formula, symmetry, system, theory, remark, calculated widest gap near the Fermi level [eV], calculated gap between filled and empty levels [eV]
manganese tungsten oxide (MnWO4), "Cmcm, orthorhombic", "point defect V_{O} (q = 0) (3-fold site), 36-atom simulation cell", r2SCAN meta-GGA, not the ground state, 1.709, 1.709
Cu2SSiTe3Zn, "Cm, monoclinic", -, DFT-LDA, -, 0.231, 0.231
Sb2AsSe2, C2/m, "Bi substituting for Sb (3-fold site), 1 in 12", HSE06+D3(BJ), -, 0.309, 0.309
Bi2O9Si3, "P6_3/m, hexagonal", "point defect Ag_{Bi}, site fraction 1/4", r2SCAN meta-GGA, -, 3.751, 0.468